- chalcopyrite MgSiAs2 (space group I-42d): PET-OMAD-S (machine-learned potential) bulk modulus 60 GPa